Calculated properties

DFT-PBE run on (100)-oriented tetragonal CaN2 surface in I4/mmm, t_film = 3.6 Å finished: mean distance to the nearest neighbour = 1.625 Å, distance between the film's outermost nuclei = 1.897 Å, shortest distance between two atoms = 1.243 Å
DFT-PBE run on (001)-oriented gamma-FeLiO2 surface, t_film = 4.2 Å (remark: not the ground state) finished: mean distance to the nearest neighbour = 2.021 Å, distance between the film's outermost nuclei = 2.310 Å, shortest distance between two atoms = 2.020 Å
DFT-PBEsol run on (100)-oriented monoclinic NiPdSi2 surface in P21, t_film = 13.5 Å finished: mean distance to the nearest neighbour = 2.358 Å, distance between the film's outermost nuclei = 12.53 Å, shortest distance between two atoms = 2.304 Å
DFT-PBE run on (10-10)-oriented trigonal MoWC2 surface in P-3m1, t_film = 10.1 Å finished: mean distance to the nearest neighbour = 2.155 Å, distance between the film's outermost nuclei = 8.763 Å, shortest distance between two atoms = 2.099 Å
PBE+D3(BJ) run on monoclinic W3Nb2S5Se5 in Cm, sheet, 1L finished: mean distance to the nearest neighbour = 2.467 Å, height between the outermost atoms = 3.574 Å, lattice constant a = 3.284 Å, lattice constant b = 28.38 Å
DFT-PBEsol run on TiSi2, (001) film, thickness ≈ 7 Å, V substituted for the outermost Si finished: mean distance to the nearest neighbour = 2.511 Å, height between the outermost atoms = 5.704 Å, distance from a replaced site to the nearest atom of the rest of the film = 2.508 Å
DFT-PBEsol run on (010)-oriented orthorhombic Cr3VB3C surface in Amm2, t_film = 4.4 Å (remark: doubtful) finished: mean distance to the nearest neighbour = 1.888 Å, distance between the film's outermost nuclei = 2.997 Å, shortest distance between two atoms = 1.614 Å
rev-vdW-DF2 run on GaAlO3 in R3m, sheet, 3 layers finished: mean distance to the nearest neighbour = 1.842 Å, height between the outermost atoms = 18.12 Å, mean spacing of the layers = 6.856 Å
DFT-PBEsol run on (11-20)-oriented rhombohedral TaNaO3 surface in R3c, t_film = 11.0 Å finished: mean distance to the nearest neighbour = 1.981 Å, distance between the film's outermost nuclei = 10.27 Å, shortest distance between two atoms = 1.804 Å
DFT-PBEsol run on Sb2Te3 in Immm, (100) surface, 6.5 Å film finished: mean distance to the nearest neighbour = 2.963 Å, distance between the film's outermost nuclei = 5.748 Å, shortest distance between two atoms = 2.824 Å
PBE+D3(BJ) run on trigonal RhAsI in P3m1, sheet, 1L finished: mean distance to the nearest neighbour = 2.560 Å, height between the outermost atoms = 2.859 Å, lattice constant a = 3.781 Å
r²SCAN+rVV10 run on SnPS3 in R-3, sheet, 1 layer finished: mean distance to the nearest neighbour = 2.199 Å, height between the outermost atoms = 3.333 Å, lattice constant a = 6.574 Å
r²SCAN+D3(BJ) run on monoclinic Bi3SbS2Te4 in Cm, sheet, thickness of 2 layers finished: mean distance to the nearest neighbour = 2.928 Å, height between the outermost atoms = 17.49 Å, mean spacing of the layers = 10.12 Å
DFT-PBE run on (010)-oriented orthorhombic ZrSiC2 surface in Pmc21, t_film = 12.5 Å finished: mean distance to the nearest neighbour = 1.961 Å, distance between the film's outermost nuclei = 10.23 Å, shortest distance between two atoms = 1.879 Å
DFT-PBEsol run on BaSi, (100) film, thickness ≈ 7 Å, Sr substituted for the outermost Ba finished: mean distance to the nearest neighbour = 2.845 Å, height between the outermost atoms = 4.611 Å, distance from a replaced site to the nearest atom of the rest of the film = 3.230 Å
DFT-PBE run on InP, (10-10) film, thickness ≈ 10 Å, As substituted for the outermost P finished: mean distance to the nearest neighbour = 2.776 Å, height between the outermost atoms = 9.444 Å, distance from a replaced site to the nearest atom of the rest of the film = 2.863 Å
DFT-PBE run on (110)-oriented zinc-blende BiIn surface, t_film = 19.4 Å finished: mean distance to the nearest neighbour = 2.954 Å, distance between the film's outermost nuclei = 17.57 Å, shortest distance between two atoms = 2.938 Å
DFT-PBEsol run on D023 ZrAl3 in I4/mmm, (100) surface, 10.0 Å film finished: mean distance to the nearest neighbour = 2.817 Å, distance between the film's outermost nuclei = 8.342 Å, shortest distance between two atoms = 2.781 Å
DFT-PBE run on (100)-oriented beta-NaFeO2-type MgSiN2 surface, t_film = 5.3 Å finished: mean distance to the nearest neighbour = 1.751 Å, distance between the film's outermost nuclei = 3.548 Å, shortest distance between two atoms = 1.657 Å
DFT-PBEsol run on Mg3Sn, (0001) film, about 13 Å thick, with In for the outermost Mg finished: mean distance to the nearest neighbour = 3.070 Å, height between the outermost atoms = 10.83 Å, distance from a replaced site to the nearest atom of the rest of the film = 3.155 Å
DFT-PBEsol run on Fe2P-type Pt2Ge in P-62m, (10-10) surface, 17.6 Å film finished: mean distance to the nearest neighbour = 2.480 Å, distance between the film's outermost nuclei = 15.82 Å, shortest distance between two atoms = 2.365 Å
DFT-PBEsol run on (010)-oriented orthorhombic NbTaAsP surface in Imm2, t_film = 8.5 Å finished: mean distance to the nearest neighbour = 2.508 Å, distance between the film's outermost nuclei = 7.036 Å, shortest distance between two atoms = 2.455 Å
DFT-PBEsol run on (001)-oriented B1 CsI surface, t_film = 15.3 Å finished: mean distance to the nearest neighbour = 3.791 Å, distance between the film's outermost nuclei = 11.45 Å, shortest distance between two atoms = 3.776 Å
DFT-PBEsol run on MoSi in P213, (001) surface, 4.8 Å film finished: mean distance to the nearest neighbour = 2.454 Å, distance between the film's outermost nuclei = 2.962 Å, shortest distance between two atoms = 2.450 Å